Calculated properties

orthorhombic Zr3PdAu5Al3 (Imm2)
functional: r2SCAN
remark: without LO-TO splitting
highest zone-center phonon frequency: 245 cm⁻¹

tetragonal B2NP (P-4m2), biaxial ε_∥ = -1%, (001) plane
functional: WC
computed smallest direct gap: 0.356 eV

tetragonal In5As4Sb (I-4)
functional: PET-OMat-S (machine-learned potential)
shear modulus (Hill average): 23.64 GPa
Young's modulus (Hill average): 60.47 GPa
elastic constant C11: 71.99 GPa
elastic constant C12: 29.67 GPa
elastic constant C13: 35.39 GPa
elastic constant C33: 65.86 GPa

rhombohedral MgCdSe2 (R3m)
functional: PBEsol
lowest optical phonon at the zone centre (negative if imaginary): 41.74 cm⁻¹
mean lattice thermal conductivity at 300 K: 6.893 W/(m K)
lattice thermal conductivity across the c axis at 300 K: 7.441 W/(m K)
mean lattice thermal conductivity at 300 K with a single isotope of each element: 7.094 W/(m K)